First-principles data

DFT (LDA) run on FeIr₄In₃ in P4/mmm, tetragonal, (001) biaxial strain, ε = +2.4% finished: mean density of states in a window of roughly ±0.2 eV centred on EF = 0.548 states/eV per atom, DOS spin polarization near EF = -36.83 %, highest spin magnetic moment among all atomic sites = 3.152 μB, M_orb for the most magnetic atomic species = 0.090 μB, E(ε) − E(0) = 9.380 meV/atom, mean biaxial stress (tension positive) = 3.193 GPa